{"formula": "single W adatom on Co-substituted Cu(111) (Co in 1/4 of the top layer)", "xc": "GGA-PBEsol", "remark": "not checked against measurements; the adatom is metastable, as it's lower once it enters or rearranges the surface; the added element's arrangement is assumed", "hopping diffusion barrier in the easiest direction [eV]": 1.200, "barrier for exchange with a surface atom [eV]": 1.013}
{"formula": "isolated Pt adatom on Ta(110) under 3% biaxial tensile strain", "xc": "RPBE", "remark": "not checked against measurements", "hopping diffusion barrier in the easiest direction [eV]": 0.630}